DFT results

| Crystal | Space group | Functional | Volume per atom [Å3/atom] |
|---|---|---|---|
| Al7P4As2Sb | Cm | DFT-PBEsol | 22.2 |